V$_4$Al$_5$ (I4/mmm) was studied in PET-OMat-S (machine-learned potential), where its ΔH$_f$ equals -0.2 eV/atom.

Ta$_2$NbWC$_4$ (R3m) was studied in PET-OMAD-S (machine-learned potential), where its ΔH$_f$ equals -0.5 eV/atom.

Fe15GaGe4 (P4/mmm) was studied in r2SCAN+rVV10 (remark: doubtful: it includes the strain energy of another functional's geometry), where its ΔH$_f$ equals -0.1 eV/atom.

Ni$_5$Al (Pmmn) was studied in SevenNet-0 (machine-learned potential), where its ΔH$_f$ equals -0.3 eV/atom.

Within PET-OMat-S (machine-learned potential), PdRh$_3$Ni$_4$As$_2$P$_2$ (I4mm) is found to have a ΔH$_f$ of -0.5 eV/atom.

Within r2SCAN meta-GGA, ordered InAs$_{0.5}$Sb$_{0.5}$ (P4/nmm) (remark: doubtful: it includes the strain energy of another functional's geometry) is found to have a ΔH$_f$ of 0.0 eV/atom.

Within N12, Y$_4$CuIn (P2$_1$/m) (remark: doubtful: it includes the strain energy of another functional's geometry) is found to have a ΔH$_f$ of -0.2 eV/atom.

InGa$_2$AsSb$_2$ (Imm2) was studied in HSE06 hybrid DFT, where its ΔH$_f$ equals -0.3 eV/atom.

Within LAK, BeCu$_3$S$_4$ (P$\bar{4}$3m) (remark: doubtful: it includes the strain energy of another functional's geometry) is found to have a ΔH$_f$ of -0.5 eV/atom.

InSn (Pmmn) was studied in DFT (PBEsol), where its ΔH$_f$ equals 0.0 eV/atom.

ScAlGe (C2/m) was studied in DFT-LDA (remark: doubtful: it includes the strain energy of another functional's geometry), where its ΔH$_f$ equals -0.6 eV/atom.

SrPdP (P2$_1$3) was studied in DFT (PBEsol), where its ΔH$_f$ equals -1.0 eV/atom.

TaMo$_3$Se$_6$Te$_2$ (P$\bar{6}$m2) was studied in r2SCAN+rVV10, where its ΔH$_f$ equals -0.6 eV/atom.

Within PBEsol+D3, MgHg$_2$Zn$_2$Te$_5$ (I$\bar{4}$m2) (remark: doubtful: it includes the strain energy of another functional's geometry) is found to have a ΔH$_f$ of -0.2 eV/atom.

Ta$_2$WMo$_5$N$_8$ (P3m1) was studied in MS0 (remark: doubtful: it includes the strain energy of another functional's geometry), where its ΔH$_f$ equals -0.4 eV/atom.

Within HSE06 hybrid DFT, AgBS$_2$ (R3c) (remark: doubtful: it includes the strain energy of another functional's geometry) is found to have a ΔH$_f$ of -0.4 eV/atom.

Within rev-vdW-DF2, WMoSTeSe2 (Cm) is found to have a ΔH$_f$ of -0.6 eV/atom.

Cu$_2$InGaSe$_4$ (I$\bar{4}$) was studied in PET-MAD-S 1.6 (machine-learned potential), where its ΔH$_f$ equals -0.5 eV/atom.

Within DFT (PBEsol), Cd$_2$GaNO$_2$ (Cmc2$_1$) is found to have a ΔH$_f$ of -0.9 eV/atom.

Within r2SCAN+D3(BJ), BiIn$_3$Sb$_2$Te$_9$ (Cm) is found to have a ΔH$_f$ of -0.3 eV/atom.

Within DFT (PBEsol), SiC$_2$N$_4$ (Pn$\bar{3}$m) (remark: doubtful: two programs disagree under PBEsol) is found to have a ΔH$_f$ of -0.2 eV/atom.

Pd$_3$Te$_3$Se (Cm) was studied in rVV10, where its ΔH$_f$ equals -0.3 eV/atom.

HfNb$_7$Al$_2$C$_6$ (P3m1) was studied in DFT (PBEsol), where its ΔH$_f$ equals -0.7 eV/atom.

CoNiInSb (P2$_1$) was studied in DFT (PBEsol), where its ΔH$_f$ equals 0.0 eV/atom.

Within r2SCAN meta-GGA, AgBSe$_2$ (I$\bar{4}$2d) is found to have a ΔH$_f$ of -0.1 eV/atom.

Within rVV10, HfTiSnS6 (R3, rhombohedral) is found to have a ΔH$_f$ of -1.1 eV/atom.

Mg$_2$Cd$_3$SSe$_4$ (R3m) was studied in PET-MAD-S 1.6 (machine-learned potential), where its ΔH$_f$ equals -1.1 eV/atom.

TlZnCl3 (C2/m) was studied in r2SCAN+SOC (remark: doubtful: it includes the strain energy of another functional's geometry), where its ΔH$_f$ equals -1.3 eV/atom.

Ir$_4$As$_4$TeSe$_3$ (R3) was studied in r2SCAN meta-GGA, where its ΔH$_f$ equals -0.6 eV/atom.

Within HSE06 hybrid DFT, RuCuZn$_2$ (R$\bar{3}$m) (remark: doubtful: it includes the strain energy of another functional's geometry) is found to have a ΔH$_f$ of 0.0 eV/atom.

PdPtAuZn (I4/mmm) was studied in DFT (PBEsol), where its ΔH$_f$ equals -0.3 eV/atom.

Within DFT-LDA, H$_2$Al$_2$TeSeO$_{10}$ (C2) (remark: doubtful: it includes the strain energy of another functional's geometry) is found to have a ΔH$_f$ of -1.8 eV/atom.